La2RuNi3Si4 (space group P-4m2) by HSE => density of states within about 0.4 eV of the Fermi level 0.337 states/eV per atom
MnCoFe2Pt4Pd2Ni2 (space group Pm, no. 6) by HSE => density of states within about 0.4 eV of the Fermi level 0.316 states/eV per atom, spin polarisation near the Fermi level -20.48 %, largest spin moment on one atom 4.107 μB
Hf8C3N3 (space group P-1, no. 2), neutral C vacancy defect (v_C) (site 1 of 2), calculated in a cell of 28 atoms by r2SCAN+SOC => density of states within about 0.4 eV of the Fermi level 0.436 states/eV per atom
Mg4ScZn5 (space group P4/mmm), neutral Sc vacancy, 40-atom cell by HISS => density of states within about 0.4 eV of the Fermi level 0.272 states/eV per atom
ZnPbTi4N2 (space group P-6m2, no. 187) by rVV10 => density of states within about 0.4 eV of the Fermi level 0.631 states/eV per atom
Fe3PtN (space group R-3m, no. 166) by GGA-PBEsol => density of states within about 0.4 eV of the Fermi level 0.915 states/eV per atom, spin polarisation near the Fermi level -47.60 %, largest spin moment on one atom 2.360 μB
TiFeO4 (space group I-4m2), Ru substituting for Fe, 1 in 5 by GGA-PBEsol (remark: doubtful) => density of states within about 0.4 eV of the Fermi level 0.453 states/eV per atom, spin polarisation near the Fermi level -51.32 %, net spin moment of the cell 11.93 μB, largest spin moment on one atom 2.707 μB
Pd3Ag (space group Cmmm, no. 65), Zn substitutional on Pd (Zn_Pd) (next to 4 Ag and 8 Pd), site fraction 1/27 by HSE => density of states within about 0.4 eV of the Fermi level 0.655 states/eV per atom
Ru4Ir4Co (space group I4/mmm) by GGA-PBEsol => density of states within about 0.4 eV of the Fermi level 0.981 states/eV per atom
TiNbWCo9 (space group Amm2) by HSE => density of states within about 0.4 eV of the Fermi level 0.369 states/eV per atom
2H-NbS2, Re substitutional on Nb (Re_Nb), Re doping level: 25% by optB88-vdW => density of states within about 0.4 eV of the Fermi level 0.643 states/eV per atom
Y3AgIn5 (space group P31m, no. 157) by TM => density of states within about 0.4 eV of the Fermi level 0.451 states/eV per atom